Computed values

When In6TeSe2S3 [P3m1] (-3% uniaxial strain along [11-20]) is calculated with revPBE0 (remark: doubtful), the theoretical electronic band gap is 1.2 eV.